Simulation summary

When W₂Mo₄C₅Si [P3m1] is calculated with PBEsol+DMFT, the largest lasting moment of a d shell in the paramagnet is 0.067 μB and the largest instantaneous moment of a d shell is 1.722 μB.
When a Nb substitutional on Sc in rocksalt ScN (sublattice concentration 1/16) is calculated with PBEsol+DMFT, the largest lasting moment of a d shell in the paramagnet is 0.081 μB and the largest instantaneous moment of a d shell is 1.528 μB.
When ScNi₂P₂ [I4/mmm] is calculated with PBEsol+DMFT, the largest lasting moment of a d shell in the paramagnet is 0.034 μB and the largest instantaneous moment of a d shell is 0.953 μB.
We ran PBEsol+DMFT on the (0001) surface plane of Ti₆Al₂O [P-3m1] (film 9.3 angstroms in thickness) and found that its largest lasting moment of a d shell in the paramagnet is 0.496 μB, its largest instantaneous moment of a d shell is 1.708 μB and its mass enhancement of the quasiparticles is 1.393.